{"formula": "Ir7Ag", "sg": "Fm-3m", "xc": "DFT (PBEsol)", "remark": "without LO-TO splitting", "highest optical phonon frequency at Γ [cm^-1]": 235}
{"formula": "CaIn2SrCl6", "sg": "R3", "xc": "PET-OMAD-S (machine-learned potential)", "remark": "without LO-TO splitting", "highest optical phonon frequency at Γ [cm^-1]": 238}
{"formula": "Eu2ZnH6", "sg": "P-3m1", "xc": "MACE-MPA-0 (machine-learned potential)", "remark": "without LO-TO splitting", "highest optical phonon frequency at Γ [cm^-1]": 1229}
{"formula": "C4H4O2", "sg": "P-1", "case": "under an applied pressure of 1 GPa", "xc": "rVV10", "remark": "without LO-TO splitting", "highest optical phonon frequency at Γ [cm^-1]": 3035}
{"formula": "MnCo", "sg": "Pm-3m", "xc": "PET-OMat-S (machine-learned potential)", "remark": "without LO-TO splitting", "highest optical phonon frequency at Γ [cm^-1]": 264}
{"formula": "Lu4SbSe3", "sg": "I4/mmm", "xc": "DFT (PBEsol)", "remark": "without LO-TO splitting", "highest optical phonon frequency at Γ [cm^-1]": 208}
{"formula": "ScNi2", "sg": "Fd-3m", "case": "under an applied pressure of 10 GPa", "xc": "AM05", "remark": "without LO-TO splitting", "highest optical phonon frequency at Γ [cm^-1]": 399}
{"formula": "VNi2Al", "sg": "P4/mmm", "case": "+2% biaxial strain in the (001) plane, other dimensions held", "xc": "DFT (PBEsol)", "remark": "without LO-TO splitting", "highest optical phonon frequency at Γ [cm^-1]": 306}